Computed values

orthorhombic ErGaO$_{3}$ (space group Cmcm); hybrid DFT (HSE06) (remark: 4f levels left out); computed minimum direct energy gap 5.43 eV
tetragonal K$_{5}$Co$_{3}$O$_{8}$ (space group I$\bar{4}$); r2SCAN+U; computed minimum direct energy gap 1.52 eV
monoclinic CaBeO$_{2}$ (space group P2$_{1}$/c); DFT (r2SCAN); computed minimum direct energy gap 6.04 eV
GeB2O3F2 (space group C2/m); r2SCAN+D4; computed minimum direct energy gap 3.53 eV
TlAsS2 (space group P1), no spin; r2SCAN+rVV10; computed minimum direct energy gap 1.75 eV; vs expt.: TlAsS2 (lorandite, P21/c): band gap = 1.8 eV
tetragonal RaAl$_{2}$Se$_{4}$ (space group I422); HSEsol; computed minimum direct energy gap 4.02 eV; density 4.83 g/cm^3; formation energy with respect to competing phases 8 meV per atom
Cd(OH)2 (space group Pmn21); hybrid DFT (HSE06); computed minimum direct energy gap 3.51 eV
orthorhombic Ra$_{3}$AsAt$_{3}$ (space group Pmmm); hybrid DFT (HSE06); computed minimum direct energy gap 1.77 eV
CsBi2O5F (space group I41md); hybrid DFT (HSE06); computed minimum direct energy gap 0.91 eV
trigonal MnSi$_{2}$B$_{2}$O$_{8}$ (space group P$\bar{3}$); r2SCAN+U; computed minimum direct energy gap 5.60 eV
triclinic LiBe(SO$_{4}$)F (space group P$\bar{1}$); hybrid DFT (HSE06); computed minimum direct energy gap 8.54 eV; density 2.26 g/cm^3; formation energy with respect to competing phases 14 meV per atom
PbBiOSF (space group Pnma); hybrid DFT (HSE06); computed minimum direct energy gap 1.94 eV